First-principles data

LAK predicts that SrCaTiPtO6 (space group I-4) (remark: doubtful: it includes the strain energy of another functional's geometry) has a ΔH_mix relative to Sr2TiPtO6 (I4/m) and Ca2TiPtO6 (I4/m) of 6.027 meV per atom.